First-principles data

Within HSE06 hybrid DFT, an As dangling bond (backed by two Ga and one In) with added Cl near the interface of Al2O3 on In0.5Ga0.5As(110) (0.6 Å into the In0.5Ga0.5As from interface 1, the upper (110) face of In0.5Ga0.5As against Al2O3) (remark: one site in one model; the defect moves or rebonds away from this site; the site was built around H, so may be tight; a lower structure may be missing; the passivant doesn't stay bonded at the defect; its depth differs with its charge; not checked against measurements) is found to have an energy released on binding a free Cl atom, with the defect in charge state -1 both before and after of 2.14 eV and a binding energy relative to an isolated Cl atom with the Fermi level at the conduction band minimum of In0.5Ga0.5As (positive = bound) of 2.39 eV.